| Compound | Case | Theory | Remark | Result | measured |
|---|---|---|---|---|---|
| Ga3Ir on amorphous HfO2 | - | r²SCAN with HSE06 band edges | a learned potential made the glass; doubtful | barrier height ΦBp 4.054 eV | - |
| monolayer SnS on Re(0001) | - | r²SCAN+rVV10 with HSE06 band edges | the sheet didn't stay whole; this method failed a lab check: a barrier's change between two contacts, against spectra | barrier height ΦBn 1.079 eV; barrier height ΦBp 1.059 eV | - |
| amorphous GeO2 on InAlAs2 | - | r2SCAN | a learned potential made the glass; this method failed its lab check | gate insulator density ρ_ins 3.559 g/cm^3; relative permittivity of the insulating film at optical frequencies 2.553 | - |
| F-43m GaSb(100) on F-43m AlSb(100), fit 2 | - | r²SCAN+rVV10 with dielectric-dependent hybrid r²SCAN band edges | - | ΔEv (GaSb relative to AlSb) 0.54 eV | the interface of GaSb with AlSb: valence band offset = 0.4 eV (GaSb's edge is the higher, superlattice) |
| Cu(001) on top of orthorhombic perovskite-type SrSnO3(001) | - | r²SCAN+rVV10 with HSE06 band edges | - | barrier height ΦBn 0.48 eV | - |
| Pnma Ni3B(010) on R-3m Sb2Te3(0001) | - | r²SCAN+rVV10 | this method failed a lab check: work of separation | work of interfacial separation 2.48 J/m^2 | - |
| RuP2(010)/Ta3N5(001) heterointerface | - | r²SCAN+rVV10 with HSE06 band edges | - | ΔEv (RuP2 relative to Ta3N5) 0.95 eV; ΔEc (RuP2 relative to Ta3N5) -0.24 eV | - |
| B_Si substitutional impurity at the interface between TiC(111) and 4H-SiC(0001) | 3.05×10¹⁴ per cm² | HSE06 | the cell has a built-in field; a lone dopant may differ; an idealized interface; the same calculation in r2SCAN failed its lab check on Si and Ge | n-type Schottky barrier height 1.10 eV; p-type Schottky barrier height 2.04 eV | - |